Relaxed structures from a DFT study of S on P's site at the P core of the 90° Shockley partial in InP (F-43m)

They can include metastable forms and reference structures, such as a clean host or a free molecule. Learned potentials proposed many of the starting structures, and made any amorphous part.

The defect in the dipole's cell (In288P287S, charge +1), relaxed in r2SCAN:
576
Lattice="20.4103 -20.5032 0.021 22.9027 20.5032 -0.0398 0 0 16.707" pbc="T T T"
P 11.418 -10.666 0.024
P 21.137 -7.262 0.002
P 28.299 -7.268 -0.001
In 8.953 -6.364 0.017
In 23.544 -6.399 -0.001
In 30.695 -6.447 0.006
P 30.789 -3.877 0.025
P 8.851 -3.81 0.015
P 23.695 -3.838 -0.005
In 3.964 -2.977 0.007
In 18.929 -2.985 -0.004
In 1.107 0.428 0.004
In 8.183 0.405 0.035
P 36.876 2.928 0.002
P 22.072 2.99 -0.012
In 17.376 3.898 -0.007
In 24.486 3.867 -0.014
P 17.442 6.443 0.002
P 24.6 6.421 -0.007
P 31.884 6.362 0.042
In 19.834 7.276 -0.007
In 27.019 7.269 0
In 34.307 7.256 -0.004
P 12.647 9.79 -0.018
P 19.846 9.829 -0.001
P 27.055 9.829 -0.006
In 15.045 10.603 0.023
In 22.242 10.69 -0.011
In 29.474 10.688 0.009
P 22.187 13.249 -0.019
P 29.442 13.249 -0.014
In 17.415 14.008 -0.009
In 24.593 14.106 -0.022
In 19.64 17.493 -0.03
P 3.53 -0.441 0.067
In 31.861 3.786 0.116
P 15.023 13.168 0.056
In 33.168 -3.049 0.232
In 14.544 0.592 0.194
P 33.917 -0.637 0.921
In 12.054 0.594 1.462
P 35.985 -0.637 1.765
P 12.754 -3.717 1.928
In 12.674 -6.295 2.03
P 30.04 -0.485 2.006
In 25.381 0.45 1.99
In 40.85 0.452 2.041
P 11.424 3.039 2.012
In 6.755 3.896 2.031
In 13.786 3.938 2.045
In 9.065 7.279 2.028
In 23.225 17.512 2.05
P 22.838 20.057 2.048
P 17.624 -17.506 2.093
In 20.038 -16.646 2.096
P 19.912 -14.094 2.094
P 27.082 -14.058 2.066
In 15.032 -13.262 2.1
In 22.319 -13.241 2.091
P 15.037 -10.685 2.095
P 22.285 -10.684 2.088
P 29.449 -10.676 2.075
In 31.859 -9.907 2.084
In 10.217 -9.759 2.117
In 17.464 -9.822 2.095
In 24.683 -9.823 2.087
P 17.518 -7.256 2.099
P 24.72 -7.266 2.085
P 31.839 -7.35 2.089
P 10.233 -7.174 2.103
In 19.943 -6.403 2.092
In 27.116 -6.423 2.083
P 27.224 -3.863 2.075
P 5.221 -3.815 2.107
P 20.099 -3.843 2.096
In 36.576 -3.115 2.09
In 22.521 -2.966 2.078
In 29.605 -3.017 2.085
In 7.646 -2.913 2.142
In 15.28 -2.927 2.058
P 15.905 -0.44 2.116
P 22.946 -0.426 2.057
In 4.782 0.431 2.132
In 18.278 0.425 2.106
P 4.391 2.978 2.071
P 18.507 2.982 2.081
P 25.708 2.995 2.062
In 35.547 3.729 2.084
In 28.158 3.831 2.073
In 20.898 3.852 2.082
P 35.508 6.321 2.072
P 21.007 6.41 2.084
P 28.244 6.396 2.083
P 13.84 6.475 2.079
In 30.676 7.245 2.134
In 16.245 7.256 2.091
In 23.406 7.279 2.084
P 16.247 9.807 2.111
P 23.439 9.839 2.081
P 30.708 9.824 2.097
In 18.642 10.648 2.09
In 25.85 10.699 2.082
P 18.596 13.205 2.09
P 25.814 13.26 2.071
In 20.984 14.081 2.074
In 28.231 14.129 2.078
P 20.833 16.638 2.057
In 34.239 -6.647 2.192
P 7.235 -0.376 2.253
P 33.035 2.884 2.253
S 34.167 -4.018 2.402
In 32.333 0.432 2.654
P 12.319 -0.418 3.854
In 28.817 0.44 4.043
In 37.1 0.443 4.02
P 30.643 -4.074 4.141
In 11.645 -2.883 4.088
P 26.44 -0.437 4.13
P 39.563 -0.44 4.058
P 14.922 2.973 4.118
P 7.874 3.106 4.141
In 39.295 3.846 4.134
In 10.265 3.937 4.11
P 10.255 6.482 4.118
P 24.434 16.648 4.142
In 19.631 17.524 4.127
P 21.227 -17.518 4.183
In 23.629 -16.66 4.184
P 16.277 -14.101 4.182
P 23.505 -14.106 4.179
In 25.901 -13.253 4.172
In 18.7 -13.244 4.18
P 11.422 -10.676 4.196
P 18.677 -10.685 4.178
P 25.853 -10.699 4.173
In 28.249 -9.876 4.169
In 13.836 -9.763 4.174
In 21.091 -9.831 4.176
P 21.14 -7.272 4.174
P 28.249 -7.33 4.171
P 13.862 -7.181 4.152
In 30.659 -6.605 4.197
In 16.312 -6.363 4.183
In 23.542 -6.403 4.171
In 9.033 -6.234 4.195
P 37.681 -3.916 4.204
P 16.433 -3.8 4.19
P 23.686 -3.846 4.166
P 9.066 -3.629 4.2
In 3.938 -2.989 4.185
In 18.899 -2.964 4.178
In 26.085 -2.982 4.16
P 3.535 -0.447 4.175
P 19.362 -0.433 4.234
In 1.134 0.435 4.152
In 14.715 0.399 4.193
In 21.79 0.437 4.176
P 22.087 2.988 4.164
P 29.356 2.953 4.185
P 36.85 2.978 4.154
In 17.31 3.828 4.161
In 24.502 3.859 4.155
P 17.409 6.389 4.178
P 24.617 6.421 4.164
P 31.881 6.354 4.245
In 19.805 7.244 4.171
In 34.311 7.243 4.167
In 12.652 7.284 4.166
In 27.035 7.284 4.167
P 12.64 9.83 4.171
P 19.832 9.802 4.175
P 27.082 9.852 4.165
In 15.049 10.607 4.204
In 22.227 10.674 4.17
In 29.504 10.736 4.176
P 22.178 13.232 4.163
P 29.511 13.316 4.16
In 17.412 14.028 4.182
In 24.581 14.093 4.158
In 31.847 3.779 4.336
P 15.032 13.166 4.26
In 8.358 0.587 4.381
In 32.869 -3.097 4.595
P 32.247 -0.598 5.141
In 10.844 0.587 5.652
P 30.166 -0.626 5.951
P 36.118 -0.492 6.149
In 29.58 -3.125 6.233
In 40.822 0.436 6.152
In 25.354 0.464 6.248
P 11.43 3.038 6.174
In 20.889 3.838 6.248
In 13.82 3.854 6.221
In 28.126 3.861 6.248
P 13.834 6.414 6.236
In 9.063 7.27 6.22
P 25.804 13.243 6.244
In 20.977 14.093 6.247
In 28.22 14.106 6.242
P 20.823 16.652 6.22
In 23.218 17.523 6.224
P 22.846 20.073 6.194
P 17.599 -17.517 6.265
In 20.021 -16.659 6.269
P 19.901 -14.103 6.271
P 27.079 -14.067 6.274
In 22.311 -13.251 6.269
In 15.075 -13.216 6.271
P 15.054 -10.652 6.258
P 22.276 -10.692 6.267
P 29.446 -10.683 6.26
In 31.849 -9.89 6.289
In 10.219 -9.762 6.284
In 17.481 -9.811 6.265
In 24.674 -9.832 6.259
P 17.531 -7.253 6.257
P 24.706 -7.276 6.261
P 31.841 -7.344 6.303
P 10.233 -7.177 6.28
In 27.106 -6.454 6.264
In 19.954 -6.402 6.261
In 12.673 -6.297 6.265
P 27.194 -3.898 6.255
P 5.2 -3.845 6.263
P 20.107 -3.847 6.255
P 12.742 -3.714 6.27
In 22.528 -2.975 6.258
In 36.526 -3.027 6.288
In 7.613 -2.92 6.265
In 15.249 -2.912 6.301
P 6.989 -0.433 6.315
P 22.953 -0.437 6.262
In 4.622 0.424 6.298
In 18.119 0.431 6.307
P 4.38 2.982 6.258
P 18.484 2.977 6.254
P 25.69 3.006 6.254
In 6.754 3.884 6.257
In 35.64 3.855 6.286
P 21.002 6.399 6.257
P 28.234 6.418 6.264
P 35.559 6.411 6.258
In 16.228 7.243 6.265
In 23.404 7.266 6.251
In 30.664 7.271 6.31
P 16.241 9.799 6.29
P 23.436 9.826 6.255
P 30.703 9.842 6.272
In 18.638 10.641 6.262
In 25.847 10.683 6.253
P 18.596 13.196 6.265
In 34.228 -6.546 6.368
P 15.659 -0.375 6.416
P 33.219 2.952 6.438
P 34.219 -3.996 6.486
In 33.847 0.488 6.846
P 10.572 -0.436 8.028
In 29.118 0.443 8.2
In 37.364 0.414 8.183
In 25.892 -13.205 8.346
P 25.87 -10.654 8.349
In 28.273 -9.825 8.346
P 13.896 -7.227 8.329
P 16.487 -3.84 8.346
P 23.7 -3.838 8.347
In 26.104 -2.96 8.342
In 11.27 -2.903 8.26
P 19.364 -0.451 8.344
P 39.745 -0.452 8.284
P 26.641 -0.432 8.26
In 21.765 0.441 8.33
P 7.93 2.98 8.323
P 22.072 2.989 8.342
P 29.391 2.98 8.314
P 15 3.106 8.333
In 10.291 3.889 8.274
In 17.375 3.899 8.345
In 24.487 3.867 8.341
In 39.295 3.859 8.328
P 10.252 6.439 8.3
P 24.601 6.421 8.347
In 12.653 7.241 8.324
In 19.833 7.279 8.346
P 12.647 9.786 8.337
P 27.055 9.829 8.348
In 22.239 10.692 8.342
P 29.442 13.249 8.34
P 22.184 13.251 8.336
In 17.394 14.022 8.347
In 24.59 14.106 8.332
P 24.449 16.662 8.312
In 19.645 17.497 8.324
P 21.215 -17.522 8.359
In 23.614 -16.659 8.362
P 16.28 -14.088 8.364
P 23.508 -14.1 8.357
In 18.703 -13.235 8.362
P 11.419 -10.664 8.378
P 18.675 -10.675 8.358
In 13.845 -9.795 8.354
In 21.09 -9.822 8.356
P 21.138 -7.262 8.355
P 28.301 -7.268 8.353
In 8.953 -6.364 8.371
In 16.336 -6.393 8.351
In 23.546 -6.399 8.352
In 30.696 -6.435 8.38
P 30.785 -3.865 8.355
P 37.698 -3.931 8.353
P 8.851 -3.81 8.369
In 3.962 -2.978 8.359
In 18.931 -2.985 8.351
P 3.529 -0.441 8.42
In 1.107 0.428 8.358
In 8.182 0.405 8.388
P 36.878 2.941 8.352
P 17.441 6.445 8.352
P 31.884 6.366 8.396
In 27.02 7.269 8.355
In 34.308 7.259 8.351
P 19.843 9.832 8.354
In 15.04 10.618 8.382
In 29.475 10.687 8.363
P 15.008 13.171 8.435
In 14.543 0.592 8.547
In 31.863 3.791 8.474
In 33.181 -3.08 8.644
P 33.933 -0.615 9.262
In 12.053 0.594 9.816
P 36.004 -0.626 10.103
P 12.754 -3.717 10.282
In 25.385 0.447 10.345
P 17.622 -17.505 10.446
In 20.036 -16.646 10.45
P 19.911 -14.094 10.447
P 27.079 -14.063 10.419
In 22.319 -13.242 10.445
P 15.037 -10.684 10.448
P 22.284 -10.684 10.441
P 29.445 -10.684 10.428
In 31.854 -9.909 10.438
In 17.465 -9.821 10.449
In 24.682 -9.824 10.441
P 31.844 -7.367 10.442
P 24.719 -7.267 10.439
In 19.945 -6.403 10.445
In 27.116 -6.425 10.437
In 12.674 -6.295 10.384
P 27.232 -3.865 10.428
P 20.104 -3.843 10.45
In 22.528 -2.968 10.433
In 29.623 -3.038 10.445
In 15.28 -2.927 10.412
P 30.052 -0.498 10.361
P 22.948 -0.428 10.411
In 40.849 0.452 10.396
P 4.388 2.975 10.425
P 11.424 3.038 10.365
P 18.506 2.983 10.433
P 25.709 2.993 10.416
In 35.545 3.729 10.44
In 28.16 3.828 10.429
In 6.752 3.893 10.384
In 13.785 3.937 10.399
In 20.898 3.853 10.435
P 35.509 6.322 10.426
P 21.006 6.41 10.436
P 28.244 6.394 10.437
P 13.84 6.473 10.432
In 9.061 7.274 10.381
In 16.245 7.257 10.443
In 23.405 7.281 10.437
P 23.438 9.84 10.434
In 18.637 10.657 10.443
In 25.849 10.7 10.435
P 18.587 13.212 10.443
P 25.813 13.261 10.424
In 20.975 14.085 10.427
In 28.23 14.129 10.431
P 20.839 16.641 10.411
In 23.228 17.513 10.403
P 22.838 20.057 10.402
In 15.032 -13.261 10.454
In 10.217 -9.759 10.472
P 17.519 -7.256 10.453
P 10.233 -7.174 10.457
P 5.218 -3.815 10.46
In 36.517 -3.137 10.453
In 7.644 -2.914 10.495
P 15.905 -0.44 10.469
In 4.78 0.43 10.486
In 18.277 0.426 10.459
In 30.677 7.244 10.49
P 16.247 9.805 10.463
P 30.708 9.823 10.452
In 34.222 -6.547 10.567
P 7.233 -0.377 10.606
P 33.034 2.887 10.609
P 34.171 -4.006 10.759
In 32.348 0.425 11.004
P 12.318 -0.418 12.207
In 11.644 -2.883 12.441
P 39.561 -0.438 12.413
In 28.827 0.43 12.393
In 37.088 0.434 12.353
P 21.225 -17.519 12.537
In 23.627 -16.662 12.538
P 16.276 -14.103 12.536
P 23.503 -14.108 12.533
In 25.898 -13.255 12.525
In 18.698 -13.245 12.534
P 18.677 -10.686 12.532
P 25.85 -10.702 12.527
In 28.246 -9.879 12.52
In 13.836 -9.764 12.527
In 21.091 -9.831 12.53
P 21.141 -7.272 12.528
P 28.245 -7.335 12.525
P 13.862 -7.181 12.506
In 30.653 -6.601 12.532
In 16.313 -6.363 12.536
In 23.544 -6.404 12.525
In 9.032 -6.234 12.548
P 30.644 -4.076 12.518
P 16.433 -3.8 12.543
P 23.693 -3.847 12.521
In 3.938 -2.989 12.54
In 18.9 -2.964 12.53
In 26.097 -2.986 12.517
P 3.534 -0.448 12.53
P 26.446 -0.44 12.484
In 1.132 0.434 12.507
In 14.714 0.399 12.546
In 21.79 0.437 12.529
P 29.356 2.947 12.539
P 14.922 2.972 12.472
P 22.087 2.988 12.517
P 36.849 2.973 12.509
P 7.873 3.104 12.495
In 17.31 3.827 12.514
In 39.291 3.843 12.488
In 10.264 3.934 12.463
In 24.502 3.859 12.507
P 17.409 6.388 12.53
P 24.617 6.42 12.517
P 10.254 6.478 12.471
In 19.803 7.246 12.523
In 34.311 7.24 12.522
In 12.651 7.28 12.519
In 27.034 7.285 12.52
P 12.64 9.823 12.523
P 19.83 9.803 12.526
P 27.082 9.852 12.518
In 22.226 10.675 12.522
In 29.504 10.736 12.53
P 22.177 13.234 12.514
P 29.51 13.316 12.513
In 17.397 14.039 12.536
In 24.58 14.094 12.51
P 24.434 16.649 12.497
In 19.643 17.529 12.485
P 11.422 -10.678 12.551
P 37.708 -3.907 12.55
P 9.065 -3.629 12.553
P 19.362 -0.433 12.587
P 31.881 6.352 12.602
In 15.049 10.603 12.557
P 15.03 13.147 12.605
In 8.357 0.585 12.734
In 31.846 3.775 12.691
In 32.927 -3.128 12.837
P 32.252 -0.642 13.479
In 10.843 0.586 14.005
P 30.175 -0.633 14.305
P 36.12 -0.501 14.5
In 40.817 0.434 14.504
P 11.429 3.037 14.528
P 17.598 -17.519 14.62
In 20.019 -16.66 14.623
P 19.9 -14.104 14.625
P 27.079 -14.069 14.627
In 22.31 -13.252 14.622
In 15.073 -13.22 14.624
P 15.053 -10.655 14.612
P 22.276 -10.693 14.621
P 29.445 -10.685 14.611
In 31.849 -9.893 14.635
In 10.219 -9.763 14.637
In 17.48 -9.813 14.618
In 24.674 -9.832 14.612
P 17.531 -7.254 14.61
P 24.706 -7.277 14.616
P 31.84 -7.348 14.643
P 10.232 -7.178 14.633
In 27.105 -6.453 14.615
In 19.954 -6.403 14.615
In 12.673 -6.297 14.618
P 27.201 -3.898 14.62
P 5.2 -3.844 14.618
P 20.107 -3.848 14.607
P 12.742 -3.714 14.623
In 29.591 -3.125 14.591
In 22.528 -2.976 14.609
In 36.512 -3.043 14.611
In 7.613 -2.92 14.619
P 22.953 -0.438 14.615
In 25.355 0.463 14.598
P 4.379 2.981 14.612
P 18.484 2.977 14.607
P 25.689 3.006 14.607
In 20.888 3.838 14.601
In 35.638 3.844 14.64
In 6.754 3.884 14.611
In 13.819 3.853 14.575
In 28.125 3.861 14.597
P 13.834 6.413 14.59
P 21.001 6.399 14.609
P 28.233 6.418 14.616
P 35.557 6.402 14.613
In 16.229 7.237 14.62
In 9.062 7.269 14.572
In 23.404 7.266 14.604
P 16.245 9.79 14.642
P 23.436 9.826 14.607
P 30.703 9.842 14.626
In 18.639 10.639 14.615
In 25.847 10.684 14.606
P 18.6 13.193 14.61
P 25.804 13.243 14.596
In 20.98 14.091 14.599
In 28.22 14.107 14.595
P 20.828 16.651 14.58
In 23.221 17.524 14.583
P 22.844 20.072 14.55
In 34.228 -6.55 14.698
In 15.249 -2.912 14.653
P 6.989 -0.433 14.669
In 4.622 0.424 14.652
In 18.119 0.431 14.66
In 30.663 7.27 14.663
P 34.204 -4.003 14.834
P 15.659 -0.375 14.77
P 33.218 2.936 14.795
In 33.838 0.461 15.167
P 10.572 -0.436 16.382
In 29.115 0.446 16.541
In 37.358 0.399 16.535
In 11.271 -2.903 16.614
P 39.74 -0.458 16.64
P 26.639 -0.431 16.613
In 10.291 3.89 16.628
P 21.216 -17.522 16.713
In 23.615 -16.659 16.716
P 16.278 -14.093 16.717
P 23.509 -14.099 16.711
In 18.701 -13.237 16.715
In 25.892 -13.205 16.699
P 18.674 -10.677 16.712
P 25.87 -10.654 16.702
In 13.844 -9.797 16.707
In 21.089 -9.823 16.709
In 28.273 -9.827 16.696
P 13.895 -7.228 16.682
In 16.335 -6.394 16.704
P 37.682 -3.945 16.691
P 16.485 -3.841 16.698
In 26.096 -2.957 16.693
P 19.364 -0.452 16.697
In 21.765 0.442 16.681
P 7.931 2.981 16.677
P 29.388 2.982 16.666
P 15.001 3.106 16.687
In 39.293 3.853 16.682
P 10.252 6.441 16.653
In 12.654 7.241 16.678
P 24.452 16.661 16.67
